According to DFT (r2SCAN), Ta2NbIr in Ama2 has a Vzz(Ir) of -2.02 ×10²¹ V/m² and an EFG asymmetry parameter η at the Ir site of 0.63.

At the DFT (r2SCAN) level, LiTh2Ir4Si3 in P-4m2 shows an EFG asymmetry parameter η at the Th site of 0.12.

According to DFT (r2SCAN), BiTa7O19 in P-6c2 (at 300 K) has a specific-heat-weighted anharmonic phonon linewidth in percent of frequency of 5.6.

At the r2SCAN + spin-orbit coupling level, GdBiF6 in Amm2 shows an orbital moment μL of Gd for b-axis magnetisation of 0.013 μ_B and a local orbital moment on Gd for spin quantisation along the c axis of 0.014 μ_B.

At the r2SCAN+rVV10 with HSE06 band edges level, SnSe(100) (Pnma) covered by tetragonal BaTiO3(210) shows a barrier height for holes going from BaTiO3 to SnSe of -2.53 eV and a barrier height for electrons going from SnSe to BaTiO3 of -0.22 eV.

At the DFT (r2SCAN) level, MgCoPt2 in P4/mmm shows a spin polarization ratio at the Fermi level of -30 %.

At the DD-RSH-CAM level, potassium on the zinc site in rhombohedral ZnInGaO4 in R3m (remark: further charges may be stable; this method failed its lab check on such levels) shows a (0/+1) donor level above the valence band of 1.72 eV and a donor ionization energy (0/+1) of 2.75 eV.

At the HSE06 + spin-orbit coupling level, mobile holes (h⁺) in Pb5I2F8 in R3m shows a thermopower S with 1e+18 carriers/cm³ at 600 K of 552 μV/K, a thermopower S with 1e+19 carriers/cm³ at 600 K of 354 μV/K, a thermopower S with 1e+20 carriers/cm³ at 600 K of 164 μV/K and a thermopower S with 1e+21 carriers/cm³ at 600 K of 83 μV/K.

According to DFT (r2SCAN), Ba3NiRu2O9 in P6_3/mmc has a ΘCW of -27 K.

At the r2SCAN + spin-orbit coupling level, La3Al2CrO9 in P-3m1 shows a Cr orbital moment for magnetization along [0.08 0.17 1] of -0.021 μ_B.

According to DFT (r2SCAN), Y3MnGaS7 in P6_3 has a mean-field ordering temperature of 351 K, a magnon band width of 36 meV, a maximum magnon velocity v_max of 17 km/s and a min. magnon speed of 0.95 km/s.

At the DFT (r2SCAN) level, RhPt2Zn in P4/mmm shows a Vzz(Pt) of -8.14 ×10²¹ V/m² and an EFG asymmetry parameter η at the Pt site of 0.09.

At the r2SCAN+rVV10 with HSE06 band edges level, Ba2PdF6(111) covered by Bi2O2Te(112) shows a barrier height for electrons going from Ba2PdF6 to Bi2O2Te of -1.22 eV.

According to DFT (r2SCAN), Ti2Mn2RhIrSi2 in P-4m2 has a Vzz(Ir) of -0.57 ×10²¹ V/m², an EFG asymmetry parameter η at the Ir site of 0.00, a magnitude of CQ(Ir) of 11.3 MHz and a highest zero-field quadrupole resonance frequency of the Ir nuclei of 5.64 MHz.

At the r2SCAN+rVV10 with HSE06 band edges level, Bi2Ir2O7(100) deposited on Bi4Ge3O12(100) (remark: this method failed a lab check: a barrier's change between two metals on one substrate) shows an n-type Schottky barrier of 1.35 eV.

At the GW (G₀W₀@HSE06) level, AgIn2AsS2 in I-4m2 shows a calculated minimum direct band gap of 1.15 eV, a calculated fundamental gap including spin–orbit effects of 1.13 eV and a calculated smallest direct gap including spin–orbit coupling (SOC) of 1.13 eV.

At the r2SCAN + spin-orbit coupling level, ZrMn2 in P6_3/mmc shows an orbital magnetic moment of zirconium with spins along the a axis of -0.012 μ_B and a m_orb(Zr) for M ∥ [120] of -0.009 μ_B.

According to HSE06 + spin-orbit coupling, GaN/In0.1875Al0.8125N on Al0.9375Ga0.0625N(0001) (remark: this method failed a lab check: barrier for holes) has a barrier height for holes going from GaN to In0.1875Al0.8125N of 0.415 eV.

According to r2SCAN+rVV10, Rb8Br3Cl4 in C2/m has a volume of 40.3 Å³/atom.

At the hybrid DFT (HSE06) level, vacancy-mediated bismuth diffusion on the silicon sublattice in 4H-SiC in P6_3mc (charge state +1, unpaired electrons: 2) shows a barrier to migration along the (0 0 1) plane of 6.98 eV.

At the DFT (r2SCAN) level, LuAgSe2 in P2_12_12_1 shows a u_rms(Ag) along a at 298 K of 0.223 angstrom, a r.m.s. amplitude of vibration of silver parallel to the b axis at 298 K of 0.131 angstrom, a u_rms of Ag along c at 298 K of 0.143 angstrom, a u_rms(Lu) along a at 298 K of 0.093 angstrom, a r.m.s. amplitude of vibration of lutetium parallel to the b axis at 298 K of 0.103 angstrom and a u_rms of Lu along c at 298 K of 0.097 angstrom.

According to r2SCAN+rVV10, CaSb2O6(11-20) covered by SiO2(101) (I-42d) has a work of separation per unit area of 2.04 J/m² and an interface dipole potential of -0.09 eV.

According to DFT (r2SCAN), the 197Au Mössbauer spectrum of Sr2Pd3AuSn4 in P-4m2 has a quadrupole splitting ΔEQ of Au of 0.44 mm/s, a Vzz(Au) of 4.19 ×10²¹ V/m² and an EFG asymmetry parameter η at the Au site of 0.00.

According to r2SCAN + spin-orbit coupling, MoFe14Al in Cmmm has a magnetic anisotropy constant K of 0.37 MJ/m³, a magnetic anisotropy ΔE of 0.032 meV per magnetic atom, a μ₀H_a of 0.44 T, a dimensionless magnetic hardness (κ) of 0.33 and an upper limit of the energy product of 582 kJ/m³.